Simulation summary

| Compound | Symmetry | Case | Functional | Remark | Result |
|---|---|---|---|---|---|
| tetragonal Cu$_3$Ni | I4/mmm | - | PBEsol | - | atomic volume 11 A^3/atom |
| Co2Sb3 | R-3c | (10-11) surface, 7.9 Å film | v2-sregTM | - | electronic density of states near the Fermi level (within about 0.2 eV) 0.907 states/eV per atom |
| YRu2AsP | Fmm2 | - | MACE-MPA-0 (machine-learned potential) | - | atomic volume 17 A^3/atom |
| kesterite Cu$_2$GeTe$_4$Zn | - | lead incorporated on the germanium sublattice, substitution level 1/4 | HSE06 | doubtful | theoretical widest DOS gap near the Fermi level E$_F$ 0.396 eV |